## bare Mo(110) versus hydroxylated rutile SnO2(110), with 4.7 terminal OH and 4.7 bridging OH per nm², initial uptake of MoCl5 with no inhibitor, precursor at 10 Pa
transition-state theory on rev-vdW-DF2//r2SCAN+rVV10 (no better than guessing on published processes) results
remark: this method missed its lab check on sticking probabilities; first steps on ideal surfaces, not a film's selectivity; this approach missed its lab check on selectivity; uptake on Mo(110) may be too high
log10 of the ratio of the uptake rate on Mo(110) to that on SnO2 at 250 °C: 0.0
log10 of the ratio of the uptake rate on Mo(110) to that on SnO2 at 400 °C: 0.0
log10 of the ratio of the uptake rate on Mo(110) to that on SnO2 at 550 °C: 0.1